DFT results

Compound	Symmetry	Case	Theory	Remark	Result	measured
Rh7Zn	Fm-3m	-	PET-OMat-S (machine-learned potential)	-	GH 119.2 GPa; Hill-averaged Young's modulus 304.3 GPa; C11 334.5 GPa; C12 172.9 GPa; C44 154.7 GPa; Poisson's ratio (Voigt–Reuss–Hill average) 0.276	-
Ca2Sn3O8	C2/m	-	r²SCAN-L	-	E_form -2.28 eV per atom	-
Hf3FeRh2	P4/mmm	-1.2% biaxial strain in the (001) plane	AM05	-	near-Fermi-level density of states (DOS, window half-width ≈ 0.2 eV) 0.847 states/eV per atom; DOS spin polarization near EF 10.09 %; largest atomic spin magnetic moment 0.839 Bohr magnetons	-
AgPbTeF	P4/nmm	-	GGA-PBEsol	-	compression modulus 60 GPa	-
chalcopyrite CuAlSe2	I-42d	-	HSE	-	theoretical energy band gap 2.30 eV	band gap = 2.71 eV (chalcopyrite)
C3H3BrO2	Cmc21	at 1 GPa	DD-r²SCANH	-	theoretical energy band gap 5.55 eV	-
PbHfS3	R-3	on the lattice of BaHfS3	HSE12	-	theoretical direct gap Eg,dir 2.828 eV; median energy of optical excitations 5.022 eV	-
CH7N7O4	Pc	+3.6% biaxial strain in the (001) plane	HSE06+D3(BJ)	doubtful	electron effective mass m* 8.29 m0	-